DFT results

Compound, Space group, Method, Remark, Energy relative to the composition-weighted average of Mg3BN3 and Zn3BN3 in their P4/mmm forms [meV atom⁻¹]
Mg3Zn3B2N6, "I4mm, tetragonal", vdW-DF3-opt2, doubtful: it includes the strain energy of another functional's geometry, -21.47